Calculated properties

crystal, symmetry, case, method, remark, result, observed
RuIr, P4/mmm, "(110) surface, 11.4 Å film", DFT-PBEsol, -, workfunction 5.37 eV, -
MgZnSiO4, C2/m, -, DFT-r2SCAN, -, effective mass of electrons 0.38 mₑ, -
Hf₂Ti₃N₅, #166, -, DFT-PBE, -, a 3.101 Å; c 37.75 Å, -
TaSiC₂, #186, -, DFT-PBEsol, -, lowest zone-centre optic mode frequency (negative when imaginary) 64.35 cm^-1, -
Ga₂TeSe, #8, "ultrathin sheet, 4-layer slab", r²SCAN+D3(BJ), doubtful, CBM depth below vacuum 4.70 eV, -
bcc Fe, #229, "(001) surface plane, 8.5 Å thick", DFT-PBEsol, -, workfunction 4.06 eV, "work function = 4.4 eV ((001) face, approximate value)"
ZrSiC₂, #186, -, optB88-vdW, doubtful: it includes the strain energy of another functional's geometry, formation energy -0.09 eV/atom, -
Nb2VN3, P-6m2, "neutral V vacancy, 24-atom cell", vdW-DF-C09, -, N(E) within ~0.4 eV of E_F 0.377 states/eV per atom; spin polarisation near the Fermi level 19.15 %; net magnetic moment of the simulation cell (spin only) 1.277 μ_B; largest local spin magnetic moment μ_spin 0.403 μ_B, -
In₂TeS, #31, "(100) surface plane, 4.2 Å thick", DFT-PBEsol, doubtful, calculated E_g 0.95 eV, -
Sn₂S₃Se, #46, "Ga_Sn center (next to 4 S and 2 Se), 1 in every 8 substituted", DFT-HSE06, -, calculated largest energy gap near the Fermi level 0.362 eV; calculated highest occupied to lowest unoccupied eigenvalue gap 0.000 eV, -
Na3LiH4, Pm-3m, -, DFT-PBE, -, "relative permittivity ε_r (electronic contribution, averaged over directions) 3.271", -
Ba₂PbZr₂TiO₉, #156, -, DFT-PBE, doubtful, mean Pb–neighbor distance (3 nearest neighbors) 2.603 Å, -
SnPbGe₂, #156, "(11-20) surface plane, 8.9 Å thick", PBE+D3, -, surface energy per unit area 0.62 J m⁻², -
CaMgRh₄O₈, #216, -, DFT-r2SCAN, doubtful: it includes the strain energy of another functional's geometry, excess enthalpy over a mechanical mixture of Fd-3m MgRh₂O₄ and Fd-3m CaRh₂O₄ 15.71 meV atom⁻¹, -
In₆SbAs₂P₃, #157, "Sn_In center (next to 2 As, 1 P and 1 Sb), 1 in every 18 substituted", WC, -, calculated highest occupied to lowest unoccupied eigenvalue gap 0.000 eV, -
Fe₂ZrSi₂, #139, "(100) surface plane, 5.7 Å thick", DFT-PBEsol, doubtful, calculated E_g 0.00 eV, -
sillimanite (Al₂SiO₅), -, "neutral Si_Al center (6-fold site), 32-atom supercell, elemental reference states", BLYP, doubtful: it includes the strain energy of another functional's geometry, formation enthalpy 5.67 eV, -
PtSn₄, #68, "(001) surface plane, 9.6 Å thick", r²SCAN+SOC, doubtful: it includes the strain energy of another functional's geometry, surface energy per unit area 0.65 J m⁻², -
Pb₂SSe, #166, "(11-20) surface plane, 8.5 Å thick", DFT-PBE, -, ionization potential (IP) 4.62 eV, -
wurtzite CdSe, P63mc, "Te substituting for Se, 1 in 18", DFT-r2SCAN, doubtful: it includes the strain energy of another functional's geometry, substitution energy 0.49 eV, -
ScIn2AlN4, Cm, "(010) surface, 5.1 Å film", DFT-PBEsol, -, "calculated direct gap E_g,dir 0.994 eV", -
CrTaO₄, #31, -, MACE-MPA-0 (machine-learned potential), -, cell volume per atom 12.2 Å³/atom, -
GeSiO₄, #31, "(100) surface plane, 7.0 Å thick", DFT-PBE, -, CBM depth below vacuum 5.83 eV, -
Cu₂NiSn, #63, "(001) surface plane, 6.5 Å thick", AM05, -, workfunction 4.40 eV, -
Zr₃VN₄, #65, -, DFT-PBE, -, N(E) within ~0.4 eV of E_F 0.395 states/eV per atom; spin polarisation near the Fermi level 9.83 %; largest local spin magnetic moment μ_spin 1.261 μ_B, -
TiIrSi₂, #31, "(100) surface plane, 3.9 Å thick", DFT-PBEsol, -, surface energy per unit area 1.72 J m⁻², -
MgZnO2, P4/mmm, "(110) surface, 10.6 Å film", DFT (LDA), -, CBM depth below vacuum 3.60 eV, -
Cd₃S₂Se, #44, "(010) surface plane, 12.6 Å thick", DFT-HSE06, -, calculated E_g 2.23 eV, -
TaAl₃, #65, "Nb_Ta center, 1 in every 9 substituted", DFT-r2SCAN, -, a 5.452 Å; b-axis lattice constant 8.331 Å; c 2.847 Å; average bond length at the dopant site (12 nearest neighbors) 2.844 Å; volumetric strain based on volume per atom 0.054 %, -
In₃GaAl₂N₆, #156, "Zn_In center (site 3 of 3), 1 in every 9 substituted", DFT-PBEsol, doubtful, net magnetic moment of the simulation cell (spin only) 0.178 μ_B; largest local spin magnetic moment μ_spin 0.024 μ_B, -
BiSbSeTe2, -, sheet, DFT-PBEsol, -, ionization potential (IP) 5.14 eV, -
SrNi2As2, I4/mmm, "neutral As interstitial, under +1.2% of biaxial strain in the (001) plane (on the ordered crystal's own axes), 25-atom cell, from the pure elements", DFT-PBE, -, formation enthalpy 2.43 eV, -